Crystal; Symmetry; Functional; Result
CsRbSe; P4/nmm; PBEsol; calculated lowest direct bandgap 1.83 eV
orthorhombic K2AgP; No. 63; HSE06; calculated lowest direct bandgap 1.94 eV
Ba2SeCl2; P-3m1; HSE06; calculated lowest direct bandgap 4.35 eV
tetragonal HgInBSe4; No. 82; r²SCAN; calculated lowest direct bandgap 1.32 eV
tetragonal PaON; No. 129; HSE06; calculated lowest direct bandgap 3.10 eV
rhombohedral SbAsO3; No. 160; HSE06; "calculated lowest direct bandgap 3.97 eV; calculated density 4.05 g/cc; energy above the lowest-energy combination of other phases 81 meV/atom"
rhombohedral RbSbF6; No. 148; HSE06; calculated lowest direct bandgap 7.78 eV
Li2AuI3; C222; HSE06; "calculated lowest direct bandgap 3.81 eV; calculated band gap with SOC 3.30 eV"
tetragonal Lu2AgCuTe4; No. 81; HSE06; calculated lowest direct bandgap 1.42 eV
SrAgAsO4; Cmcm; HSE06; "calculated lowest direct bandgap 4.13 eV; calculated density 5.17 g/cc; energy above the lowest-energy combination of other phases 10 meV/atom"
trigonal Ga2GeS4; No. 164; HSE06; calculated lowest direct bandgap 1.88 eV
monoclinic Be2(BO3)(ClO2); No. 5; HSE06; calculated lowest direct bandgap 5.42 eV